Simulation summary

1. amorphous InGaZnO4 quenched at 3 K/ps, O atom (bonded to 1 In and 2 Ga; 3.10 Å from the defect) at an O vacancy holding one H (charge +1; as H on metal; the missing O was bonded to 2 In and 1 Zn; nearest metals Zn at 1.8 Å, In at 2.1 Å, In at 2.1 Å, Ga at 3.3 Å and Zn at 3.5 Å): LAK on r2SCAN geometries (remark: such values missed their lab check; a learned potential made the glass) C_Q(¹⁷O) 5.12 MHz